{"compound": "bare Co(0001)", "system": "surface Co atom (bonded to 9 Co, and to N of the adsorbate; 0.1 Å above the adsorbate-free surface's top heavy atom; one of 3 alike) beside the adsorbed product of the step Ti(NMe2)4 → Ti(NMe2)3* + NMe2*, coverage 1.19 per nm²", "method": "RPBE ΔSCF on r²SCAN+rVV10 geometries", "remark": "its lab check passed, but had no case like this; its calibration, in a metal, may not carry over; the product may have lower forms; about the mean of a spin-split line", "binding energy of the Co 2p3/2 photoemission line (zero at the Fermi level, calibrated using one measured line) [eV]": 778.20}